NpPo (R-3m, No. 166) | r2SCAN+rVV10 | mean net atomic charge of Np from Bader analysis: 1.32 e | mean net atomic charge of Po from Bader analysis: -1.32 e
TaRuB (tantalum ruthenium boride) (Pmma, No. 51) | r²SCAN | n(Ta 5d) per atom summed over filled states: 3.8 | band center ε_5d − EF of occupied Ta states: -3.88 eV | n(Ru 4d) per atom summed over filled states: 7.2 | band center ε_4d − EF of occupied Ru states: -3.76 eV | n(B 2p) per atom summed over filled states: 2.6 | band center ε_2p − EF of occupied B states: -4.81 eV
AgMnIrO6 (silver manganese iridium oxide) (P-31c, No. 163) | r²SCAN | magnetization M: 0.11 Bohr magnetons per atom
NbNiSb (niobium nickel antimonide) (Pnma, No. 62), Sb-121 Moessbauer spectrometry | r²SCAN | Sb isomer shift relative to InSb: 2.99 mm/s | Sb quadrupole interaction eQV_zz: -2.96 mm/s | Sb-site Vzz: 6.76 ×10²¹ V/m² | asymmetry parameter of the electric field gradient at Sb: 0.01
Na8HfP4 (sodium hafnium phosphide) (Fd-3m, No. 227) | r²SCAN | bulk modulus K: 29 GPa
PuSbO4(OH)2 (P-1) | r²SCAN | distance to the convex hull: 50 meV per atom | energy of cohesion: 4.60 eV per atom | density ρ: 6.95 g/cc | formation energy with SOC: -1.873 eV per atom
K6Po2O (P-3m1, No. 164) | r2SCAN+rVV10 | CBM effective mass: 0.26 m0
Zr2CS MAX phase | r²SCAN | mean interband ε″ (800–2500 nm): 34
LiScF4 (I41/a) | r²SCAN | bulk modulus K: 101 GPa
Rb2KCeF6 (rubidium potassium cerium fluoride) (P2_1/c, No. 14) | HSE06 | calculated smallest direct gap: 3.90 eV
ScHfZrIn (P4/nmm) | r²SCAN | Fermi-level density of states: 0.88 per eV per atom
Ba3Zn2In2Sn4 (P-3m1) | HSE06 | calculated E_gap: 0.00 eV